Within r2SCAN+U, rhombohedral BaNiF6 [R-3m] is found to have an energy of formation of -2.69 eV per atom.
Within r²SCAN, tetragonal Li2ZnCl4 [I-4] is found to have an electronic permittivity by r2SCAN of 2.58.
Within r²SCAN, orthorhombic Th3UO8 [Cmmm] is found to have a computed band gap of 0.47 eV.
Within r2SCAN linear response, Monte Carlo, monoclinic LiCo2FeS4 [C2] is found to have a Néel temperature by linear response of 564 K.
Within r²SCAN, hexagonal CaRh3SiB [P-6m2] is found to have a volume of 14.7 Å³ per atom.
monoclinic Bi2MnO3F3 [Cc] was studied in r2SCAN+rVV10, where its energy of formation equals -2.16 eV per atom.
Ca2RuO3I [Cmcm] was studied in r2SCAN+rVV10, where its net moment equals 0.00 μB per atom.
Within r²SCAN, tetragonal ScV2Al4 [I4/mmm] is found to have a bulk modulus of 126 GPa.